Simulation summary

Q: What does DSH give for CdI2-type SiS2 (space group #164) (under biaxial strain of +3% in the (0001) plane)?
A: The computed min. direct gap is 3.194 eV.

Task: estimate the HSE06 result for Al3P2As (space group P-4m2).
Answer: computed min. direct gap 2.181 eV

Q: What does HISS+SOC give for MgSbO3 (space group R-3) (on the lattice of MgBiO3)?
A: The computed min. direct gap is 3.323 eV.

Task: estimate the r²SCAN result for LiLa2CuO2Te2 (space group #115).
Answer: computed min. direct gap 2.050 eV